initially adsorbate-free monoclinic HfO<sub>2</sub>(001) (restructured, HBr uptake of 11.4 molecules nm⁻²) (1.05 nm² cell) was studied in r2SCAN+rVV10 (remark: a rebuilt layer, which a real surface needn't reach), where its mean Bader charge before the modification (surface O bonded to 1 H of the added atoms) equals -1.32 e, its mean Bader charge after the modification (surface O bonded to 1 H of the added atoms) equals -1.33 e, its mean length of the intact back bonds to Hf before the modification (surface O bonded to 1 H of the added atoms) equals 2.102 Å and its mean length of the intact back bonds to Hf after the modification (surface O bonded to 1 H of the added atoms) equals 2.158 Å.